Calculated properties

[r2SCAN] beta-silicon nitride, Ge_N, N site surrounded by 3 Si atoms averaging 1.73 Å away, m_tot(q = +1) = 0 μB, m_tot(q = 0) = 1 μB (remark: one charge is never the lowest (negative U)): mass-weighted displacement ΔQ between charge states +1 and 0 = 3.69 amu^½ Å, largest atomic displacement between the +1 and 0 charge states = 0.39 Å
[DD-r²SCAN] diamond cubic silicon (Fd-3m, #227), Fe_Si, total magnetic moment 3 μB for q = +1 and 4 μB for q = 0 (remark: the spin is unsure): mass-weighted displacement ΔQ between charge states +1 and 0 = 1.28 amu^½ Å, largest atomic displacement between the +1 and 0 charge states = 0.07 Å
[HSE06] monoclinic hafnium oxide (P2_1/c, #14), Ti_i, total magnetic moment 1 μB for q = +1 and 0 μB for q = 0 (remark: the spin is unsure): mass-weighted displacement ΔQ between charge states +1 and 0 = 2.71 amu^½ Å, largest atomic displacement between the +1 and 0 charge states = 0.17 Å
[r2SCAN] alpha-quartz SiO2 (P3221), Re on Si's site, net spin 1 μB at charge +2 and 2 μB at charge +1: mass-weighted displacement ΔQ between charge states +2 and +1 = 2.39 amu^½ Å, largest atomic displacement between the +2 and +1 charge states = 0.27 Å
[HSE06] wurtzite gallium nitride (P6_3mc, #186), N_Ga, total magnetic moment 1 μB for q = +1 and 0 μB for q = 0: mass-weighted displacement ΔQ between charge states +1 and 0 = 1.99 amu^½ Å, largest atomic displacement between the +1 and 0 charge states = 0.32 Å